Simulation summary

- calcium pyrovanadate (Ca2V2O7) [C2/m, no. 12]: r2SCAN electrons per atom (filled shells, V 3d) 2.9, band centre from the valence band top (filled shells, V 3d) -2.85 eV, electrons per atom (filled shells, O 2p) 4.9, band centre from the valence band top (filled shells, O 2p) -1.74 eV
- RbSnH3 [Pnma, no. 62]: r2SCAN electrons per atom (filled shells, H 1s) 1.2, band centre from the valence band top (filled shells, H 1s) -3.30 eV
- CH7F5N4Zr [Pnma, no. 62]: r²SCAN+rVV10 electrons per atom (filled shells, H 1s) 0.5, band centre from the valence band top (filled shells, H 1s) -7.01 eV, electrons per atom (filled shells, F 2p) 5.6, band centre from the valence band top (filled shells, F 2p) -3.67 eV
- ordered Hf2In2.5Al0.5 [P4/m, no. 83]: r2SCAN electrons per atom (filled shells, Hf 5d) 3.2, band centre from the Fermi level (filled shells, Hf 5d) -1.90 eV, electrons per atom (filled shells, In 5s) 1.0, band centre from the Fermi level (filled shells, In 5s) -6.31 eV, electrons per atom (filled shells, In 5p) 2.2, band centre from the Fermi level (filled shells, In 5p) -3.39 eV
- YCoF7 [P2_1/c, no. 14]: r²SCAN+U electrons per atom (filled shells, Y 4d) 0.9, band centre from the valence band top (filled shells, Y 4d) -2.68 eV, electrons per atom (filled shells, Co 3d) 6.6, band centre from the valence band top (filled shells, Co 3d) -3.63 eV, electrons per atom (filled shells, F 2p) 5.5, band centre from the valence band top (filled shells, F 2p) -2.00 eV
- Ba2GdCu5S6 [C2/m]: r2SCAN electrons per atom (filled shells, Ba 5p) 6.0, band centre from the valence band top (filled shells, Ba 5p) -13.25 eV, electrons per atom (filled shells, Gd 5d) 2.0, electrons per atom (filled shells, Gd 4f) 7.1, band centre from the valence band top (filled shells, Gd 4f) -5.09 eV, electrons per atom (filled shells, Cu 3d) 9.8
- RbGdP4O12 [P2_1/c, no. 14]: r2SCAN electrons per atom (filled shells, Rb 4p) 6.0, band centre from the valence band top (filled shells, Rb 4p) -8.07 eV, electrons per atom (filled shells, Gd 5d) 1.1, band centre from the valence band top (filled shells, Gd 5d) -3.38 eV, electrons per atom (filled shells, Gd 4f) 7.0, band centre from the valence band top (filled shells, Gd 4f) -1.77 eV
- C12H2F8N2S4 [P2_1/c, no. 14]: r²SCAN+rVV10 electrons per atom (filled shells, C 2p) 2.3, band centre from the valence band top (filled shells, C 2p) -5.91 eV, electrons per atom (filled shells, H 1s) 0.5, band centre from the valence band top (filled shells, H 1s) -7.62 eV, electrons per atom (filled shells, N 2p) 3.6, band centre from the valence band top (filled shells, N 2p) -5.46 eV
- Ni2BiS [I-42d, no. 122]: r2SCAN electrons per atom (filled shells, Ni 3d) 8.9, band centre from the Fermi level (filled shells, Ni 3d) -2.11 eV, electrons per atom (filled shells, Bi 6s) 1.9, band centre from the Fermi level (filled shells, Bi 6s) -11.22 eV, electrons per atom (filled shells, Bi 6p) 3.2, band centre from the Fermi level (filled shells, Bi 6p) -3.06 eV
- La3Pt4 [R-3]: r2SCAN electrons per atom (filled shells, La 5d) 2.0, band centre from the Fermi level (filled shells, La 5d) -3.15 eV, electrons per atom (filled shells, La 4f) 0.2, band centre from the Fermi level (filled shells, La 4f) -2.62 eV, electrons per atom (filled shells, Pt 5d) 9.0, band centre from the Fermi level (filled shells, Pt 5d) -3.18 eV
- BaMg2 [Fd-3m]: r2SCAN electrons per atom (filled shells, Ba 5p) 6.0, band centre from the Fermi level (filled shells, Ba 5p) -14.15 eV
- IrPtZnGa [F-43m]: r2SCAN electrons per atom (filled shells, Ga 4s) 1.2, band centre from the Fermi level (filled shells, Ga 4s) -8.54 eV, electrons per atom (filled shells, Ga 4p) 2.5, band centre from the Fermi level (filled shells, Ga 4p) -5.31 eV
- CaAu6Zn6 [Immm, no. 71]: r2SCAN electrons per atom (filled shells, Au 5d) 9.8, band centre from the Fermi level (filled shells, Au 5d) -4.81 eV, electrons per atom (filled shells, Zn 3d) 10, band centre from the Fermi level (filled shells, Zn 3d) -7.84 eV
- V3C [Cmcm, no. 63]: r2SCAN electrons per atom (filled shells, V 3d) 3.9, band centre from the Fermi level (filled shells, V 3d) -1.93 eV, electrons per atom (filled shells, C 2p) 3.5, band centre from the Fermi level (filled shells, C 2p) -4.31 eV
- Cu10Ge3 [P6_3/m, no. 176]: r2SCAN electrons per atom (filled shells, Cu 3d) 9.8, band centre from the Fermi level (filled shells, Cu 3d) -3.45 eV, electrons per atom (filled shells, Ge 4s) 1.6, band centre from the Fermi level (filled shells, Ge 4s) -9.24 eV, electrons per atom (filled shells, Ge 4p) 3.5, band centre from the Fermi level (filled shells, Ge 4p) -4.28 eV
- K2MgInCl6 [R-3m, no. 166]: r²SCAN+rVV10 electrons per atom (filled shells, K 3p) 6.0, band centre from the valence band top (filled shells, K 3p) -13.26 eV, electrons per atom (filled shells, In 5s) 1.4, band centre from the valence band top (filled shells, In 5s) -3.19 eV, electrons per atom (filled shells, In 5p) 1.1, electrons per atom (filled shells, Cl 3p) 5.7
- Tl2PaI4Br2 [C2/m, no. 12]: r²SCAN+rVV10 electrons per atom (filled shells, Tl 6s) 2.0, band centre from the valence band top (filled shells, Tl 6s) -5.51 eV, electrons per atom (filled shells, Tl 6p) 0.8, electrons per atom (filled shells, Pa 6d) 2.4, electrons per atom (filled shells, Pa 5f) 1.9, band centre from the valence band top (filled shells, Pa 5f) -1.08 eV
- TiNbPdZn [P4mm, no. 99]: r2SCAN electrons per atom (filled shells, Ti 3d) 2.8, band centre from the Fermi level (filled shells, Ti 3d) -1.53 eV, electrons per atom (filled shells, Nb 4d) 4.5, band centre from the Fermi level (filled shells, Nb 4d) -1.80 eV, electrons per atom (filled shells, Pd 4d) 9.4, band centre from the Fermi level (filled shells, Pd 4d) -3.51 eV
- Ca2Pd3InGe4 [P-4m2, no. 115]: r2SCAN electrons per atom (filled shells, Ge 4s) 1.5, band centre from the Fermi level (filled shells, Ge 4s) -8.62 eV, electrons per atom (filled shells, Ge 4p) 3.1, band centre from the Fermi level (filled shells, Ge 4p) -3.09 eV
- Ba2PdPtGa6 [R-3m, no. 166]: r2SCAN electrons per atom (filled shells, Ga 4s) 1.2, band centre from the Fermi level (filled shells, Ga 4s) -6.60 eV, electrons per atom (filled shells, Ga 4p) 2.3, band centre from the Fermi level (filled shells, Ga 4p) -3.26 eV
- Na2Be2Si3O9 [Pnma, no. 62]: r2SCAN electrons per atom (filled shells, Si 3p) 0.9, band centre from the valence band top (filled shells, Si 3p) -4.54 eV, electrons per atom (filled shells, O 2p) 5.2, band centre from the valence band top (filled shells, O 2p) -2.77 eV
- Sr2RhHfO6 [Fm-3m]: r2SCAN electrons per atom (filled shells, Rh 4d) 6.9, band centre from the Fermi level (filled shells, Rh 4d) -3.55 eV, electrons per atom (filled shells, Hf 5d) 1.9, band centre from the Fermi level (filled shells, Hf 5d) -4.28 eV, electrons per atom (filled shells, O 2p) 5.0, band centre from the Fermi level (filled shells, O 2p) -3.40 eV
- NiCr3P6Te2O24 [P1, no. 1]: r²SCAN+U electrons per atom (filled shells, Ni 3d) 8.2, band centre from the valence band top (filled shells, Ni 3d) -2.91 eV, electrons per atom (filled shells, Cr 3d) 4.0, band centre from the valence band top (filled shells, Cr 3d) -2.59 eV, electrons per atom (filled shells, P 3p) 1.0, band centre from the valence band top (filled shells, P 3p) -6.00 eV
- YRhSn2 [Cmcm, no. 63]: r2SCAN electrons per atom (filled shells, Sn 5p) 2.7, band centre from the Fermi level (filled shells, Sn 5p) -3.48 eV